DFT results

monoclinic Li3V3S5Se (Cm), +1.5% equibiaxial strain in (001) / PBEsol / longest S bond length in the first coordination shell 2.663 angstrom / ε_zz (z normal to the (001) plane) -1.282 %
SrC2N2S2 (C2/c), -3% biaxial strain in the (001) plane / r2SCAN / longest S bond length in the first coordination shell 1.616 angstrom / ε_zz (z normal to the (001) plane) 2.066 %
TiSnS4 (Imma), -0.75% biaxial strain in the (100) plane / PBE / longest S bond length in the first coordination shell 2.626 angstrom / ε_zz (z normal to the (100) plane) 0.321 %
Cd3STe2 (Cm), -1.2% biaxial strain in the (001) plane / r2SCAN / longest S bond length in the first coordination shell 2.615 angstrom / ε_zz (z normal to the (001) plane) 1.139 %
monoclinic ordered SnS1.5Te0.5 (C2), at 1 GPa / r2SCAN / longest S bond length in the first coordination shell 2.422 angstrom / relative volume variation -7.345 %
orthorhombic ordered W0.25Mo0.75S2 (Imm2), +1.6% equibiaxial strain in (010) / PBE+D3(BJ) / longest S bond length in the first coordination shell 2.419 angstrom / ε_zz (z normal to the (010) plane) -0.518 %
orthorhombic ordered Mg0.75Hg0.25S0.25Te0.75 (Pmm2), [100] axis strained uniaxially by -1% / PBEsol / longest S bond length in the first coordination shell 2.627 angstrom / mean strain normal to the load axis 0.343 %
monoclinic Mg5ZnS6 (C2/m), [100] axis strained uniaxially by -1% / r2SCAN / longest S bond length in the first coordination shell 2.604 angstrom / mean strain normal to the load axis 0.211 %
HfZrTi2S8 (Cmm2), -1% biaxial strain in the (001) plane / PBE / longest S bond length in the first coordination shell 2.575 angstrom / ε_zz (z normal to the (001) plane) 0.821 %
orthorhombic NaCuH2S2 (Pccm), +1% equibiaxial strain in (010) / r2SCAN / longest S bond length in the first coordination shell 1.352 angstrom
orthorhombic MnS (Cmc21), [100] axis strained uniaxially by -2.25% / PBE / longest S bond length in the first coordination shell 2.375 angstrom / mean strain normal to the load axis 0.731 %
monoclinic ordered Mg0.25Zn0.75S0.25Se0.75 (Pm), +1% equibiaxial strain in (001) / r2SCAN / longest S bond length in the first coordination shell 2.473 angstrom / ε_zz (z normal to the (001) plane) -1.327 %
monoclinic Sc2S3 (C2/m), [010] axis strained uniaxially by -0.5% / PBE / longest S bond length in the first coordination shell 2.649 angstrom / mean strain normal to the load axis 0.110 %
monoclinic ordered W0.5Mo0.5S1.75Se0.25 (Cm), [001] axis strained uniaxially by -0.5% / PBE+D3(BJ) / longest S bond length in the first coordination shell 2.409 angstrom / mean strain normal to the load axis 0.091 %
Cd4S3Se (Cm), -3% biaxial strain in the (001) plane / PBE / longest S bond length in the first coordination shell 2.579 angstrom / ε_zz (z normal to the (001) plane) 3.368 %
monoclinic InAuS3 (Cc), -1.5% equibiaxial strain in (001) / PBEsol / longest S bond length in the first coordination shell 2.620 angstrom / ε_zz (z normal to the (001) plane) 0.587 %
monoclinic InVS2Se2 (Cm), [001] axis strained uniaxially by +0.75% / PBE+D3(BJ) / longest S bond length in the first coordination shell 2.700 angstrom / mean strain normal to the load axis -0.147 %
monoclinic Ta2MoReS8 (Cm), +1.2% equibiaxial strain in (100) / r2SCAN+D3(BJ) / longest S bond length in the first coordination shell 2.474 angstrom / ε_zz (z normal to the (100) plane) -0.519 %
orthorhombic W3ReS8 (Pmm2) / PBE+D3(BJ) / longest S bond length in the first coordination shell 2.437 angstrom
orthorhombic BaCoSO (Cmcm), [010] axis strained uniaxially by +1.5% / PBEsol / longest S bond length in the first coordination shell 2.263 angstrom / mean strain normal to the load axis -0.504 %
orthorhombic NbMo3S8 (Pmm2), -2.4% equibiaxial strain in (010) / r2SCAN+D3(BJ) / longest S bond length in the first coordination shell 2.431 angstrom / ε_zz (z normal to the (010) plane) 0.861 %
monoclinic NbWS4 (Cm), [010] axis strained uniaxially by -3% / r2SCAN+D3(BJ) / longest S bond length in the first coordination shell 2.479 angstrom / mean strain normal to the load axis 0.522 %